Relaxed structures from a DFT study of Ni on Si's site at the Frank partial of vacancy type in Si (Fd-3m)

They can include metastable forms and reference structures, such as a clean host or a free molecule. Learned potentials proposed many of the starting structures, and made any amorphous part.

The defect in the dipole's cell (NiSi615, charge -1, net moment 1 μB), relaxed in r2SCAN:
616
Lattice="21.269 -20.057 -2.2998 19.0102 20.057 1.6686 0 0 15.3992" pbc="T T T"
Si 34.002 -6.043 -0.559
Si 33.982 -3.641 -0.565
Si 36.22 -2.788 -0.587
Si 36.159 -0.393 -0.604
Si 31.831 -7.056 -0.521
Si 22.978 -13.403 -0.356
Si 23.012 -11.054 -0.364
Si 29.706 -10.614 -0.439
Si 25.239 -10.197 -0.392
Si 25.265 -7.849 -0.394
Si 20.757 -7.288 -0.363
Si 27.447 -6.889 -0.428
Si 20.767 -4.978 -0.367
Si 27.45 -4.547 -0.399
Si 16.364 -4.159 -0.354
Si 22.974 -4.205 -0.376
Si 29.471 -3.278 -0.44
Si 22.933 -1.916 -0.353
Si 18.657 -1.135 -0.392
Si 18.399 -17.284 -0.324
Si 20.679 -16.535 -0.336
Si 20.72 -14.185 -0.334
Si 16.177 -13.307 -0.293
Si 16.203 -10.944 -0.291
Si 18.485 -10.33 -0.328
Si 18.514 -8.01 -0.341
Si 14.03 -6.864 -0.295
Si 14.054 -4.531 -0.335
Si 25.088 -1.129 -0.322
Si 25.013 1.14 -0.256
Si 11.765 -9.692 -0.191
Si 11.738 -7.306 -0.162
Si 7.356 -6.043 -0.083
Si 28.958 -0.939 -0.066
Si 7.389 -3.628 -0.04
Si 9.663 -2.88 -0.047
Si 0.53 0.386 0.036
Si 27.292 1.389 0.03
Si 2.789 -0.383 0.052
Si 7.309 0.436 0.135
Si 9.551 -0.349 0.245
Si 13.216 -1.36 1.262
Si 32.726 -0.446 1.333
Si 39.644 -0.382 1.316
Si 37.379 0.388 1.301
Si 30.471 0.46 1.272
Si 30.706 -6.374 1.435
Si 30.692 -3.963 1.442
Si 32.835 -2.887 1.371
Si 15.497 -1.135 1.413
Si 30.593 2.963 1.382
Si 32.861 3.685 1.388
Si 32.914 6.102 1.419
Si 26.36 -13.275 1.543
Si 26.387 -10.902 1.531
Si 28.571 -9.912 1.499
Si 28.597 -7.532 1.498
Si 24.134 -7.142 1.538
Si 24.153 -4.811 1.547
Si 26.332 -3.84 1.525
Si 19.711 -1.912 1.524
Si 26.455 -1.516 1.54
Si 15.473 1.13 1.511
Si 28.561 7.382 1.485
Si 28.527 9.765 1.518
Si 21.836 -17.294 1.586
Si 24.101 -16.5 1.576
Si 17.303 -14.124 1.623
Si 24.127 -14.139 1.566
Si 19.582 -13.425 1.596
Si 19.62 -11.084 1.593
Si 21.875 -10.319 1.566
Si 15.117 -10.075 1.641
Si 21.908 -7.984 1.56
Si 15.123 -7.731 1.624
Si 17.415 -7.227 1.586
Si 17.448 -4.929 1.57
Si 19.672 -4.217 1.559
Si 12.979 -3.643 1.589
Si 21.875 -1.154 1.56
Si 21.835 1.147 1.628
Si 17.586 1.946 1.58
Si 23.999 4.166 1.616
Si 26.296 4.571 1.621
Si 19.584 5.001 1.647
Si 26.28 6.907 1.599
Si 21.799 8.037 1.637
Si 21.803 10.357 1.644
Si 24.082 10.987 1.61
Si 24.091 13.349 1.626
Si 12.843 -10.62 1.717
Si 24.006 1.883 1.674
Si 17.383 4.223 1.664
Si 12.784 4.411 1.735
Si 19.56 7.308 1.665
Si 14.994 7.801 1.712
Si 15.016 10.162 1.723
Si 17.244 11.04 1.689
Si 17.263 13.394 1.696
Si 19.52 14.186 1.67
Si 19.538 16.536 1.683
Si 21.815 17.291 1.669
Si 8.416 -6.981 1.825
Si 10.663 -6.352 1.787
Si 10.671 -3.936 1.835
Ni 28.12 0.075 1.767
Si 12.804 6.789 1.756
Si 10.552 10.592 1.784
Si 3.963 -3.548 1.916
Si 6.237 -2.798 1.902
Si 10.699 3.136 1.933
Si 6.222 3.65 1.939
Si 6.233 6.043 1.914
Si 8.415 7.04 1.882
Si 6.183 -0.388 2.034
Si 3.938 0.403 1.988
Si 3.981 2.794 1.951
Si 10.578 0.671 2.229
Si 12.635 -0.115 3.129
Si 29.566 -0.709 3.245
Si 36.249 -0.398 3.22
Si 33.999 0.396 3.197
Si 31.856 -7.095 3.344
Si 34.019 -6.06 3.291
Si 34.012 -3.662 3.279
Si 36.245 -2.794 3.256
Si 33.996 2.821 3.293
Si 36.27 3.565 3.279
Si 29.63 4.022 3.343
Si 29.71 -10.624 3.417
Si 27.469 -6.822 3.431
Si 27.499 -4.451 3.439
Si 29.579 -3.18 3.368
Si 16.516 -1.891 3.35
Si 18.669 -1.136 3.434
Si 25.091 -1.138 3.433
Si 14.258 1.584 3.43
Si 29.631 6.43 3.39
Si 31.872 7.051 3.359
Si 18.413 -17.279 3.528
Si 20.689 -16.53 3.516
Si 20.727 -14.179 3.517
Si 22.984 -13.394 3.494
Si 23.021 -11.043 3.487
Si 18.484 -10.333 3.522
Si 25.249 -10.177 3.461
Si 18.512 -8.012 3.509
Si 25.285 -7.82 3.459
Si 20.753 -7.289 3.487
Si 20.76 -4.98 3.484
Si 14.056 -4.531 3.514
Si 16.366 -4.158 3.492
Si 22.964 -4.208 3.471
Si 22.935 -1.919 3.47
Si 18.624 1.164 3.493
Si 20.778 1.927 3.533
Si 27.355 3.612 3.536
Si 22.907 4.947 3.537
Si 25.19 7.782 3.522
Si 25.176 10.127 3.525
Si 27.448 10.691 3.459
Si 16.179 -13.312 3.557
Si 16.201 -10.948 3.559
Si 14.031 -6.864 3.553
Si 25.1 1.124 3.579
Si 27.435 1.258 3.618
Si 13.991 3.865 3.632
Si 20.689 4.234 3.559
Si 16.181 4.815 3.6
Si 16.166 7.143 3.626
Si 22.906 7.25 3.551
Si 18.393 7.992 3.595
Si 18.4 10.326 3.606
Si 20.654 11.098 3.575
Si 20.672 13.438 3.587
Si 16.113 14.135 3.625
Si 22.95 14.147 3.558
Si 16.119 16.5 3.626
Si 18.38 17.297 3.61
Si 11.764 -9.693 3.657
Si 11.738 -7.306 3.687
Si 11.665 7.482 3.695
Si 11.695 9.872 3.7
Si 13.872 10.881 3.655
Si 13.886 13.261 3.655
Si 7.354 -6.039 3.765
Si 7.386 -3.625 3.809
Si 9.661 -2.878 3.802
Si 9.558 6.309 3.806
Si 2.788 -0.383 3.899
Si 0.531 0.387 3.88
Si 7.361 2.869 3.868
Si 9.55 3.88 3.853
Si 7.305 0.435 3.987
Si 9.549 -0.348 4.096
Si 30.737 0.351 5.042
Si 13.227 -1.36 5.109
Si 32.956 -0.441 5.129
Si 32.896 -2.881 5.212
Si 39.662 -0.382 5.171
Si 37.41 0.392 5.156
Si 30.609 2.918 5.229
Si 32.873 3.666 5.236
Si 28.573 -9.903 5.346
Si 28.609 -7.517 5.342
Si 30.719 -6.359 5.27
Si 30.735 -3.939 5.256
Si 15.511 -1.134 5.257
Si 32.916 6.089 5.267
Si 28.559 7.381 5.331
Si 21.836 -17.293 5.441
Si 24.1 -16.499 5.428
Si 24.128 -14.137 5.417
Si 19.586 -13.423 5.447
Si 26.36 -13.272 5.393
Si 19.621 -11.083 5.443
Si 26.39 -10.897 5.381
Si 21.875 -10.318 5.416
Si 21.903 -7.985 5.41
Si 17.411 -7.23 5.435
Si 24.129 -7.141 5.388
Si 17.443 -4.931 5.419
Si 24.142 -4.812 5.395
Si 19.665 -4.218 5.408
Si 26.327 -3.859 5.383
Si 12.981 -3.641 5.437
Si 19.703 -1.912 5.359
Si 21.863 -1.153 5.386
Si 15.481 1.131 5.352
Si 21.828 1.148 5.449
Si 17.596 1.944 5.412
Si 26.28 4.558 5.438
Si 26.279 6.9 5.432
Si 28.525 9.765 5.367
Si 17.308 -14.12 5.474
Si 15.113 -10.08 5.49
Si 15.119 -7.735 5.473
Si 26.153 -1.553 5.46
Si 23.998 1.884 5.475
Si 17.384 4.222 5.509
Si 23.985 4.166 5.456
Si 19.584 4.999 5.488
Si 19.56 7.307 5.51
Si 21.798 8.035 5.479
Si 21.801 10.356 5.49
Si 17.245 11.039 5.538
Si 24.08 10.992 5.454
Si 17.264 13.393 5.544
Si 24.088 13.352 5.474
Si 19.521 14.186 5.518
Si 19.54 16.537 5.53
Si 21.816 17.291 5.517
Si 12.839 -10.626 5.564
Si 10.663 -6.351 5.636
Si 12.785 4.411 5.584
Si 12.804 6.789 5.606
Si 14.995 7.8 5.562
Si 15.017 10.162 5.573
Si 10.564 10.566 5.644
Si 8.414 -6.976 5.672
Si 10.672 -3.934 5.684
Si 8.416 7.033 5.736
Si 3.959 -3.547 5.768
Si 6.235 -2.799 5.753
Si 27.739 0.192 5.794
Si 3.928 0.401 5.843
Si 3.978 2.793 5.802
Si 10.7 3.135 5.783
Si 6.22 3.647 5.791
Si 6.232 6.039 5.766
Si 6.177 -0.388 5.886
Si 10.583 0.67 6.079
Si 29.683 -0.675 6.867
Si 12.644 -0.114 6.976
Si 34.026 -6.056 7.143
Si 34.032 -3.658 7.134
Si 29.584 -3.15 7.146
Si 36.26 -2.791 7.111
Si 36.291 -0.395 7.086
Si 34.066 0.408 7.065
Si 34.012 2.827 7.147
Si 36.281 3.571 7.13
Si 31.857 -7.078 7.188
Si 16.523 -1.89 7.199
Si 29.617 4.002 7.179
Si 29.622 6.421 7.232
Si 31.865 7.042 7.204
Si 22.984 -13.393 7.345
Si 23.021 -11.041 7.337
Si 29.712 -10.618 7.263
Si 25.251 -10.172 7.309
Si 25.288 -7.813 7.305
Si 20.743 -7.296 7.337
Si 27.477 -6.812 7.272
Si 20.747 -4.988 7.334
Si 27.512 -4.434 7.285
Si 16.365 -4.157 7.343
Si 22.947 -4.215 7.323
Si 18.679 -1.136 7.285
Si 18.619 1.164 7.332
Si 14.269 1.585 7.275
Si 27.444 10.698 7.303
Si 18.406 -17.279 7.386
Si 20.686 -16.531 7.369
Si 20.725 -14.179 7.369
Si 16.175 -13.314 7.406
Si 16.198 -10.95 7.408
Si 18.48 -10.336 7.372
Si 18.504 -8.017 7.359
Si 14.03 -6.863 7.402
Si 14.055 -4.53 7.363
Si 22.804 -1.932 7.351
Si 24.909 -1.106 7.369
Si 20.771 1.928 7.367
Si 27.316 3.705 7.392
Si 20.68 4.234 7.405
Si 16.184 4.814 7.448
Si 22.895 4.949 7.381
Si 22.902 7.252 7.395
Si 25.184 7.786 7.357
Si 18.394 7.991 7.443
Si 25.173 10.131 7.366
Si 20.654 11.098 7.423
Si 20.67 13.439 7.437
Si 22.948 14.148 7.409
Si 11.763 -9.691 7.505
Si 11.738 -7.305 7.535
Si 24.866 1.16 7.493
Si 13.993 3.864 7.481
Si 16.167 7.142 7.476
Si 18.4 10.326 7.457
Si 13.877 10.877 7.509
Si 13.896 13.256 7.51
Si 16.12 14.133 7.478
Si 16.129 16.498 7.478
Si 18.388 17.297 7.462
Si 7.354 -6.041 7.615
Si 11.67 7.473 7.55
Si 11.703 9.86 7.559
Si 7.387 -3.626 7.659
Si 9.662 -2.879 7.652
Si 0.517 0.387 7.749
Si 27.133 1.414 7.672
Si 7.362 2.867 7.718
Si 9.551 3.877 7.704
Si 9.561 6.304 7.658
Si 2.779 -0.383 7.761
Si 7.306 0.434 7.836
Si 9.551 -0.349 7.945
Si 30.706 0.383 8.783
Si 32.885 -2.859 9.049
Si 13.232 -1.359 8.957
Si 32.923 -0.417 8.955
Si 39.636 -0.381 9.048
Si 30.709 -6.327 9.105
Si 30.717 -3.892 9.079
Si 15.516 -1.134 9.107
Si 37.37 0.391 9.053
Si 30.598 2.934 9.066
Si 32.866 3.669 9.081
Si 32.911 6.09 9.115
Si 26.361 -13.27 9.242
Si 26.391 -10.894 9.228
Si 28.574 -9.899 9.191
Si 28.611 -7.511 9.184
Si 24.126 -7.144 9.233
Si 24.134 -4.815 9.241
Si 26.319 -3.862 9.22
Si 19.67 -1.915 9.238
Si 15.487 1.131 9.201
Si 28.548 7.396 9.168
Si 28.521 9.775 9.209
Si 21.836 -17.293 9.292
Si 24.101 -16.498 9.278
Si 17.297 -14.126 9.325
Si 24.129 -14.136 9.267
Si 19.578 -13.428 9.297
Si 19.616 -11.087 9.293
Si 21.872 -10.321 9.265
Si 15.112 -10.079 9.339
Si 21.899 -7.987 9.258
Si 15.117 -7.734 9.323
Si 17.407 -7.231 9.287
Si 17.439 -4.933 9.27
Si 19.66 -4.221 9.262
Si 12.982 -3.641 9.287
Si 26.092 -1.564 9.309
Si 21.82 -1.148 9.29
Si 21.728 1.152 9.331
Si 17.602 1.944 9.263
Si 23.954 4.196 9.32
Si 26.245 4.616 9.297
Si 19.583 4.998 9.34
Si 26.261 6.943 9.283
Si 21.798 8.035 9.329
Si 21.801 10.356 9.339
Si 24.08 10.989 9.303
Si 24.088 13.35 9.322
Si 12.838 -10.623 9.413
Si 23.863 1.922 9.399
Si 17.384 4.22 9.36
Si 12.788 4.408 9.437
Si 19.56 7.307 9.36
Si 14.997 7.799 9.414
Si 15.018 10.162 9.429
Si 17.246 11.04 9.392
Si 17.263 13.394 9.401
Si 19.52 14.186 9.372
Si 19.536 16.538 9.387
Si 21.813 17.291 9.372
Si 8.416 -6.978 9.523
Si 10.664 -6.351 9.486
Si 10.673 -3.933 9.533
Si 12.808 6.786 9.461
Si 10.563 10.577 9.492
Si 3.961 -3.55 9.619
Si 6.236 -2.8 9.604
Si 27.671 0.162 9.64
Si 10.703 3.133 9.633
Si 6.221 3.649 9.641
Si 6.234 6.041 9.615
Si 8.417 7.036 9.584
Si 6.179 -0.389 9.736
Si 3.931 0.402 9.694
Si 3.979 2.793 9.653
Si 10.586 0.668 9.928
Si 29.665 -0.639 10.608
Si 12.647 -0.114 10.825
Si 31.831 -7.047 11.041
Si 34.003 -6.037 10.999
Si 33.983 -3.634 11
Si 29.564 -3.119 10.982
Si 36.223 -2.786 10.972
Si 36.175 -0.39 10.977
Si 33.888 0.403 10.985
Si 33.979 2.825 11.004
Si 36.26 3.563 10.982
Si 29.593 4.051 10.999
Si 29.711 -10.618 11.109
Si 25.287 -7.815 11.15
Si 27.475 -6.814 11.113
Si 27.508 -4.436 11.123
Si 16.507 -1.892 11.061
Si 14.275 1.583 11.126
Si 29.609 6.451 11.067
Si 31.86 7.048 11.051
Si 18.397 -17.282 11.234
Si 20.679 -16.533 11.218
Si 20.722 -14.181 11.217
Si 22.981 -13.394 11.194
Si 23.02 -11.042 11.185
Si 18.479 -10.336 11.222
Si 25.25 -10.174 11.156
Si 18.505 -8.016 11.209
Si 20.745 -7.296 11.187
Si 20.749 -4.988 11.185
Si 14.054 -4.531 11.214
Si 16.363 -4.159 11.195
Si 22.952 -4.218 11.177
Si 22.829 -1.934 11.226
Si 18.657 -1.134 11.159
Si 18.589 1.165 11.207
Si 27.297 3.738 11.216
Si 25.179 7.798 11.222
Si 25.172 10.138 11.222
Si 27.446 10.694 11.156
Si 16.169 -13.311 11.255
Si 16.197 -10.948 11.258
Si 14.029 -6.864 11.253
Si 24.95 -1.121 11.266
Si 24.838 1.148 11.345
Si 20.732 1.934 11.261
Si 13.996 3.861 11.333
Si 20.672 4.241 11.265
Si 16.186 4.812 11.3
Si 22.884 4.966 11.253
Si 16.17 7.14 11.328
Si 22.896 7.265 11.255
Si 18.397 7.989 11.295
Si 18.402 10.324 11.308
Si 20.656 11.096 11.275
Si 20.672 13.437 11.289
Si 16.114 14.137 11.335
Si 22.95 14.144 11.26
Si 16.119 16.503 11.344
Si 18.38 17.298 11.322
Si 11.763 -9.692 11.355
Si 11.737 -7.306 11.385
Si 11.668 7.481 11.401
Si 11.697 9.872 11.412
Si 13.873 10.884 11.363
Si 13.887 13.265 11.371
Si 7.356 -6.043 11.466
Si 7.388 -3.628 11.509
Si 9.663 -2.879 11.502
Si 27.093 1.453 11.486
Si 9.562 6.306 11.506
Si 2.783 -0.384 11.61
Si 0.522 0.387 11.602
Si 7.364 2.868 11.567
Si 9.552 3.878 11.552
Si 7.309 0.435 11.684
Si 9.553 -0.349 11.793
Si 30.317 0.535 12.608
Si 13.22 -1.359 12.811
Si 32.81 -2.848 12.926
Si 32.621 -0.406 12.893
Si 39.628 -0.382 12.887
Si 37.354 0.389 12.89
Si 30.558 3.006 12.882
Si 32.847 3.682 12.929
Si 28.572 -9.906 13.036
Si 28.597 -7.521 13.031
Si 30.676 -6.304 12.967
Si 30.643 -3.855 12.964
Si 15.502 -1.135 12.965
Si 32.903 6.099 12.967
Si 28.552 7.387 13.029
Si 21.836 -17.294 13.137
Si 24.101 -16.499 13.125
Si 24.128 -14.138 13.115
Si 19.575 -13.428 13.145
Si 26.36 -13.272 13.089
Si 19.617 -11.086 13.142
Si 26.388 -10.899 13.076
Si 21.873 -10.32 13.114
Si 21.906 -7.984 13.106
Si 17.411 -7.23 13.137
Si 24.135 -7.141 13.082
Si 17.442 -4.932 13.121
Si 24.155 -4.808 13.089
Si 19.664 -4.22 13.114
Si 26.351 -3.854 13.072
Si 12.98 -3.642 13.137
Si 19.682 -1.915 13.096
Si 26.296 -1.531 13.128
Si 15.475 1.13 13.064
Si 17.587 1.946 13.135
Si 26.266 6.931 13.139
Si 28.523 9.768 13.064
Si 17.294 -14.127 13.172
Si 15.114 -10.076 13.191
Si 15.119 -7.732 13.174
Si 21.836 -1.149 13.152
Si 21.753 1.152 13.194
Si 17.382 4.223 13.216
Si 23.966 4.189 13.171
Si 26.26 4.603 13.162
Si 19.582 5.001 13.201
Si 19.56 7.309 13.216
Si 21.797 8.039 13.19
Si 21.802 10.359 13.195
Si 17.246 11.039 13.241
Si 24.082 10.989 13.161
Si 24.09 13.349 13.176
Si 19.521 14.185 13.222
Si 19.538 16.536 13.238
Si 21.815 17.29 13.222
Si 12.84 -10.619 13.265
Si 10.663 -6.353 13.337
Si 23.896 1.913 13.273
Si 12.787 4.408 13.285
Si 12.807 6.786 13.308
Si 14.997 7.799 13.263
Si 15.018 10.161 13.277
Si 10.552 10.597 13.341
Si 17.263 13.394 13.251
Si 8.416 -6.981 13.374
Si 10.672 -3.936 13.384
Si 27.993 0.249 13.433
Si 8.417 7.037 13.43
Si 3.963 -3.549 13.468
Si 6.238 -2.8 13.453
Si 3.939 0.402 13.54
Si 3.981 2.793 13.501
Si 10.701 3.135 13.483
Si 6.223 3.649 13.489
Si 6.234 6.041 13.463
Si 6.185 -0.389 13.584
Si 10.579 0.671 13.778
Si 12.635 -0.115 14.679
Si 33.861 0.396 14.801
Si 33.962 2.822 14.85
Si 36.249 3.56 14.828
Si 16.507 -1.892 14.911
Si 29.607 4.03 14.88
Si 29.622 6.436 14.933
Si 31.865 7.053 14.907
Si 14.259 1.583 14.982
Si 27.448 10.69 15.01
Si 18.607 1.165 15.063
Si 20.755 1.93 15.122
Si 27.316 3.688 15.071
Si 20.685 4.237 15.118
Si 22.902 4.956 15.107
Si 22.903 7.257 15.108
Si 25.188 7.782 15.081
Si 18.394 7.992 15.147
Si 25.176 10.127 15.077
Si 20.655 11.098 15.127
Si 20.673 13.438 15.139
Si 22.951 14.145 15.111
Si 13.991 3.864 15.184
Si 16.182 4.815 15.153
Si 16.168 7.142 15.178
Si 11.666 7.483 15.245
Si 18.402 10.325 15.158
Si 13.871 10.884 15.208
Si 13.882 13.266 15.212
Si 16.11 14.137 15.18
Si 16.112 16.504 15.187
Si 18.375 17.297 15.167
Si 11.694 9.874 15.252
Si 7.363 2.869 15.417
Si 9.551 3.881 15.402
Si 9.559 6.31 15.355
